Computed values

With HSE06 hybrid DFT, we obtain for the v_Si defect in sinoite (Si₂N₂O) (charge -3, spin 1/2, about C1 symmetry, nucleus: N with 2 Si at 1.63 Å, 3.0 Å from the atom with the most spin) a net p spin on the atom (in its PAW sphere) of 0.022 electrons.